{"formula": "Hf2V2C3(001) surface", "sg": "C2/m, #12", "case": "10.0 Å thick", "xc": "HSE", "remark": "doubtful: it includes the strain energy of another functional's geometry", "surface energy [J/m2]": 2.16}
{"formula": "ZrTiCu(100) surface", "sg": "P4/nmm, #129", "case": "6.1 Å thick", "xc": "MACE-MPA-0 (machine-learned potential)", "surface energy [J/m2]": 1.81}
{"formula": "FePt2(101) surface", "sg": "I41/amd, #141", "case": "7.6 Å thick", "xc": "GGA-PBEsol", "surface energy [J/m2]": 2.58}
{"formula": "GeTe2(110) surface", "sg": "I-42d, #122", "case": "12.4 Å thick", "xc": "GGA-PBEsol", "surface energy [J/m2]": 0.37}
{"formula": "YScCu(110) surface", "sg": "I4mm, #107", "case": "7.0 Å thick", "xc": "GGA-PBEsol", "surface energy [J/m2]": 1.14}
{"formula": "SnGe3Se3Te(010) surface", "sg": "Cm, #8", "case": "6.1 Å thick", "xc": "PET-OMat-S (machine-learned potential)", "surface energy [J/m2]": 0.33}
{"formula": "Zr2PdAl3", "sg": "P63/mmc", "case": "(10-10) surface, 13.9 Å film", "xc": "GAM", "remark": "doubtful: it includes the strain energy of another functional's geometry", "surface energy [J/m2]": 2.30}
{"formula": "Ba3CrN3(0001) surface", "sg": "P63/m, #176", "case": "5.4 Å thick", "xc": "r²SCAN", "surface energy [J/m2]": 0.54}
{"formula": "GdS2(001) surface", "sg": "P21/c, #14", "case": "15.5 Å thick", "xc": "PET-OMat-S+D3(BJ) (machine-learned potential)", "surface energy [J/m2]": 1.14}
{"formula": "KRuO3(010) surface", "sg": "P21/c, #14", "case": "8.2 Å thick", "xc": "r²SCAN", "surface energy [J/m2]": 0.53}
{"formula": "tolovkite (IrSbS)", "sg": "P213, #198", "case": "(001) slab, 12.1 Å thick", "xc": "r²SCAN", "surface energy [J/m2]": 1.25}
{"formula": "CdSnGe2O6(001) surface", "sg": "C2/c, #15", "case": "5.3 Å thick", "xc": "SG4", "remark": "doubtful: it includes the strain energy of another functional's geometry", "surface energy [J/m2]": 0.34}